When C2H2 adsorbed on bare Rh(111) (coverage 1.01 per nm², intact) is calculated with rev-vdW-DF2, the shortest bond from adsorbate C to surface Rh is 2.01 Å.